diamond-cubic Ge, substitutional Mo dopant (MoGe), at the measured lattice, charge 0, spin 1, about Td symmetry, nucleus: Ge with 4 Ge at 2.45 Å, 4.03 Å from the atom with the most spin, mean of 12 alike by HSE06 (remark: the isotropic part lacks core polarization) => smallest-magnitude principal value of the ⁷³Ge hyperfine tensor -5.43 MHz, intermediate-magnitude principal value of the ⁷³Ge hyperfine tensor -5.44 MHz, principal component of A(⁷³Ge) with the largest absolute value -6.26 MHz